crystal	system	theory	remark	Al 2p3/2 binding energy shift relative to the substrate peak [eV]	Al 2p3/2 BE shift from the substrate line (initial-state part only) [eV]	final-state component of the Al 2p3/2 CLS (referenced to the substrate line) [eV]
bare α-Al2O3(0001)	surface Al atom (bonded to 3 O, and to F of the adsorbate; 0.2 Å above the adsorbate-free surface's top heavy atom) beside intact adsorbed octafluorocyclobutane, coverage 0.73 per nm²	r2SCAN ΔSCF on r2SCAN+rVV10 geometries	its lab check passed, but had no case like this	0.38	-0.06	0.44